G0W0 with spin-orbit coupling run on monoclinic perovskite bismuth scandate finished: calculated energy band gap = 3.92 eV
HSE06 run on C8O4Se2 (space group #58) finished: calculated energy band gap = 2.04 eV
DD-RSH-CAM with spin-orbit coupling run on Bi2Mg4O9 (space group P-3c1) finished: calculated energy band gap = 4.02 eV
HSE06 run on boron carbide (space group #8) finished: calculated energy band gap = 3.79 eV [experiment: B4C (R-3m): band gap = 2.09 eV (optical measurements)]
rev-vdW-DF2 run on palladium telluride (PdTe4) (space group #12) finished: calculated energy band gap = 0.00 eV
HSE06 run on vanadium indium aluminum antimonide (VIn3Al8Sb12) (space group #1) finished: calculated energy band gap = 1.33 eV
r2SCAN run on Ni3AlO6 (space group P21/m) finished: calculated energy band gap = 0.52 eV
HSE06 run on lanthanum cadmium arsenide (LaCd3As3) (space group #63) finished: calculated energy band gap = 0.98 eV